Calculated properties

crystal & symmetry & system & method & remark & result \\
\hline
reduced-density amorphous InGaZnO4 (ρ = 4.75 g cm⁻³) & - & Zn atom (bonded to 4 O at 1.84 to 2.08 Å), defect-free, melt-quenched sample 1 & r2SCAN with semicore states & such values missed their lab check; a learned potential made the glass & C_Q (e²qQ/h) of ⁶⁷Zn 29.9 MHz \\
amorphous 4:2:3 indium-gallium-zinc oxide & - & O atom (bonded to 3 In and 1 Zn at 1.92 to 2.24 Å), defect-free, melt-quenched sample 3 & HSE06 on r2SCAN geometries & such values missed their lab check; a learned potential made the glass & ¹⁷O quadrupolar coupling constant C_Q 2.79 MHz \\
CHNH* → CNH* + H* on Ru(10-15) & - & - & optB88-vdW//rev-vdW-DF2 & the same calculation in rev-vdW-DF2 missed its lab check & E_TS − E_IS, with the adsorbed reactant as initial state 0.16 eV \\
bare W(110) & - & reaction MoCp2H2 → MoH(C5H5)2* + H* (MoCp2H2 = bis(cyclopentadienyl)dihydridomolybdenum), 1.13 nm² cell & RPBE//r2SCAN+rVV10 & r2SCAN+rVV10 missed its lab check on barriers & E_TS relative to the separated reactants -2.32 eV \\
TiSi2 (titanium disilicide) & Cmcm & F bound to the Si vacancy, lowest-energy Si site, F coordinated by 3 Ti and 3 Si & DFT (r2SCAN) & rough, from a coarse k-mesh & defect relaxation volume 2.3 Å^3 \\
amorphous SiO2 surface bearing 4.1 OH per square nanometer & - & etch step (*O)2SiF2 + CH2F2(g) → (*O)SiF3 + *OCH2F (CH2F2 breaking the Si-O back bond; once the site has reacted with 1 HF), site: Si, initial bonds: F 1.57 Å, F 1.58 Å, O 1.60 Å, O 1.61 Å, bond broken: 1.61 Å, cell area: 1.45 nm² & HSE06-D3(BJ)//r2SCAN+rVV10 with a ωB97M-V cluster correction & r2SCAN+rVV10 missed its lab check on barriers; one patch of a glass that a learned potential made; one site of one small amorphous model; the surface is metastable, as it has a lower form & activation barrier relative to the adsorbed reactants 2.49 eV; TS energy relative to isolated reactants 2.04 eV; backward barrier 2.44 eV \\
amorphous Al2O3 with 0.9 HF nm⁻² adsorbed on the clean surface & - & 1.11 nm² slab cell & r2SCAN+rVV10 & a rebuilt layer, which a real surface needn't reach; one patch of a glass that a learned potential made & ⟨q_Bader⟩, added H, CN_O = 1 0.62 e; mean bonded H-O interatomic distance, added H attached to 1 O 0.959 Å \\
the gas-phase dissociative ionization e⁻ + LiMe → Li + CH3⁺ + 2 e⁻ & - & - & B2GP-PLYP-D3(BJ)//ωB97X-D3(BJ) & not checked against measurements & thermochemical threshold at 0 K 11.69 eV \\
tetragonal rutile tin dioxide & - & magnesium substitutional on tin (MgSn), charge -1, spin 1/2, about Cs symmetry, nucleus: Sn with 6 O at 2.02 to 2.09 Å, 4.78 Å from the atom with the most spin, mean of 2 alike & r2SCAN on HSE06 geometries & the isotropic part lacks core polarization & isotropic ¹¹⁹Sn hyperfine coupling constant A_iso 37.8 MHz; anisotropic part (A∥ − a)/2 of the ¹¹⁹Sn hyperfine interaction -0.73 MHz \\
adsorbed HCl on a hydroxylated monoclinic HfO2(-111) slab with 2.3 terminal OH, 2.3 bridging OH and 2.3 H2O per square nanometre & - & coverage 0.76 per nm², reacted: split into Cl (on Hf) and H (on O), 1 Cl-H bond opened & rev-vdW-DF2//r2SCAN+rVV10 & not checked against measurements; other products may be lower & adsorption energy with surface reaction, referenced to the gas-phase molecule (exothermic negative) -1.51 eV \\
an isolated pair of neutral Ca and Co atoms & - & lowest electronic state found, relative to the separate atoms & scalar-relativistic MP2 & not checked against measurements; less sure, as one determinant describes the pair poorly; far from CCSD(T), as second order isn't enough & interaction energy at a separation of 1.5 Å 1.396 eV; interaction energy at a separation of 1.6 Å 0.358 eV; interaction energy at a separation of 1.8 Å -0.082 eV; interaction energy at a separation of 2 Å -0.587 eV \\
surface reaction SiH2I* → SiH2* + I* on the Ni-terminated δ-Ni2Si(100) surface (axes b < a < c) & - & - & harmonic transition-state theory on optB88-vdW//rev-vdW-DF2 & the same calculation in rev-vdW-DF2 missed its lab check on barriers & log₁₀(k_−1/s⁻¹), reverse step, per site with θ = 1 for each reacting adsorbate, T = 300 °C 7.8 \\